DFT results

- Br<sub>8</sub>InMn<sub>2</sub>Tl (space group No. 12): r²SCAN+U+rVV10 formation energy from the elements -1.04 eV/atom
- Au<sub>2</sub>MnZn (space group No. 123): r²SCAN formation energy from the elements -0.29 eV/atom
- CeN<sub>3</sub>PuSr (space group No. 11): r²SCAN formation energy from the elements -1.38 eV/atom
- Mn3CuAl4 (space group P4/mmm): r²SCAN formation energy from the elements -0.30 eV/atom
- Ge<sub>3</sub>Ru<sub>2</sub>Tb<sub>3</sub> (space group No. 63): r²SCAN formation energy from the elements -0.85 eV/atom
- Mg2RhPd (space group Fm-3m): r²SCAN formation energy from the elements -0.63 eV/atom
- Be<sub>2</sub>Cl<sub>8</sub>PuRb (space group No. 148): r²SCAN+rVV10 formation energy from the elements -2.06 eV/atom
- Cs2C2 (space group P-62m): r²SCAN formation energy from the elements 0.19 eV/atom
- C<sub>32</sub>H<sub>30</sub>Cu<sub>2</sub>N<sub>6</sub>O<sub>6</sub> (space group No. 2): r²SCAN+rVV10 formation energy from the elements -0.18 eV/atom
- Cs3LaPm2S6 (space group C2/m): r²SCAN+rVV10 formation energy from the elements -2.16 eV/atom
- AuMg<sub>2</sub>NNi (space group No. 123): r²SCAN formation energy from the elements -0.49 eV/atom
- Yb2Pt2Pb (space group P4/mbm): r²SCAN formation energy from the elements -0.99 eV/atom
- kröhnkite-type Na<sub>2</sub>Mn(SO<sub>4</sub>)<sub>2</sub>·2H<sub>2</sub>O: r²SCAN+U formation energy from the elements -1.70 eV/atom; vs lab value: formation enthalpy = -732.7 kcal/mol for Na2Mn(SO4)2(H2O)2 (298 K)
- CsInMnTe<sub>3</sub> (space group No. 15): r²SCAN+rVV10 formation energy from the elements -0.80 eV/atom
- Rb2PuAs2O6 (space group C2/m): r²SCAN formation energy from the elements -2.12 eV/atom
- As<sub>2</sub>BaCaCd (space group No. 36): r²SCAN+rVV10 formation energy from the elements -1.19 eV/atom